Computed values

At the DFT-PBEsol level, GaN in the NaCl (B1) structure containing 6.25% magnesium and 2.08% tungsten on the metal sites (stress-free, one quasi-random Ga44Mg3WN48 cell) (remark: the same calculation in r2SCAN+rVV10 missed its lab check) shows a total energy difference with respect to the wurtzite phase of 727.2 meV per formula unit.
At the DFT (LDA) level, B1-phase AlN with Sb occupying 8.33% of cation sites (stress-free, one quasi-random Al44Sb4N48 cell) (remark: the same calculation in r2SCAN+rVV10 missed its lab check) shows a total energy difference with respect to the wurtzite phase of 327.6 meV per formula unit.
At the DFT-PBEsol level, ZnO in the NaCl (B1) structure containing 4.17% lithium and 4.17% boron on the metal sites (stress-free, one quasi-random Zn44Li2B2O48 cell) (remark: the same calculation in r2SCAN+rVV10 missed its lab check) shows a total energy difference with respect to the wurtzite phase of 223.5 meV per formula unit.
At the DFT-PBEsol level, Be/Ge co-doped zinc-blende GaN (16.7% Be and 16.7% Ge, as fractions of cation sites) (stress-free, one quasi-random Ga32Be8Ge8N48 cell) (remark: not checked against measurements) shows a total energy difference with respect to the wurtzite phase of -12.7 meV per formula unit.
At the HSE06 on r2SCAN+rVV10 geometries level, ZnO:Na,Ga (4.17 and 4.17 cat%, respectively), layered hexagonal structure with the layers fixed flat (stress-free, one quasi-random Zn44Na2Ga2O48 cell) (remark: not checked against measurements) shows a total energy difference with respect to the wurtzite phase of 120.5 meV per formula unit.
At the r2SCAN+rVV10 level, AlN in the NaCl (B1) structure containing 8.33% lithium and 8.33% phosphorus on the metal sites (stress-free, one quasi-random Al40Li4P4N48 cell) (remark: this method missed its lab check) shows a total energy difference with respect to the wurtzite phase of 221.9 meV per formula unit.
At the DFT (LDA) level, layered hexagonal (held flat) Al0.67Sc0.33N with Zn on 4.17% of the cation sites and Hf on 4.17% of the cation sites (stress-free, one quasi-random Al28Sc16Hf2Zn2N48 cell) (remark: not checked against measurements) shows a total energy difference with respect to the wurtzite phase of 16.4 meV per formula unit.
At the r2SCAN+rVV10 level, Zn/Sn co-doped zinc-blende AlN (8.33% Zn and 8.33% Sn, as fractions of cation sites) (stress-free, one quasi-random Al40Zn4Sn4N48 cell) (remark: not checked against measurements) shows a total energy difference with respect to the wurtzite phase of 19.7 meV per formula unit.
At the DFT (r2SCAN) level, AlN:Mg,Mo (6.25 and 2.08 cat%, respectively), layered hexagonal structure with the layers fixed flat (stress-free, one quasi-random Al44Mg3MoN48 cell) (remark: not checked against measurements) shows a total energy difference with respect to the wurtzite phase of 181.1 meV per formula unit.
At the HSE06 on r2SCAN+rVV10 geometries level, B1-phase ZnO with Mn occupying 16.7% of cation sites (stress-free, one quasi-random Zn40Mn8O48 cell) (remark: the same calculation in r2SCAN+rVV10 missed its lab check; a structure has almost no gap, so the k-mesh may be too coarse) shows a total energy difference with respect to the wurtzite phase of 222.3 meV per formula unit.
At the r2SCAN+rVV10 level, layered hexagonal Al0.67Sc0.33N (layers constrained to be planar) co-doped with 8.33% Zn on the cation sublattice and 8.33% O on the anion sublattice (stress-free, one quasi-random Al28Sc16Zn4N44O4 cell) (remark: not checked against measurements) shows a total energy difference with respect to the wurtzite phase of 86.2 meV per formula unit.
According to DFT (LDA), zinc blende Al0.75Sc0.25N with Mg on 4.17% of the cation sites and Hf on 4.17% of the cation sites (stress-free, one quasi-random Al32Sc12Hf2Mg2N48 cell) (remark: not checked against measurements) has a total energy difference with respect to the wurtzite phase of 112.9 meV per formula unit.